Computed values

BiSc2 (space group #129) was studied in DFT-r2SCAN, where its shear modulus μ equals 40 GPa and its Young's modulus of elasticity equals 101 GPa. Within DFT-r2SCAN, KIr2Ge2 (space group I4/mmm) is found to have a shear modulus μ of 45 GPa and a Young's modulus of elasticity of 106 GPa.